| crystal | symmetry | theory | result |
|---|---|---|---|
| NaCeCdCl6 | P-31c | r2SCAN+U | field gradient Vzz (Cl) -6.16 ×10²¹ V/m²; field gradient's asymmetry (Cl) 0.88; quadrupole coupling size (Cl) 12.2 MHz; highest NQR line (Cl) 6.83 MHz |
| Al2(CN2)3 | R-3c | r²SCAN | field gradient Vzz (N) 2.15 ×10²¹ V/m²; field gradient's asymmetry (N) 0.91; quadrupole coupling size (N) 1.06 MHz; highest NQR line (N) 1.04 MHz |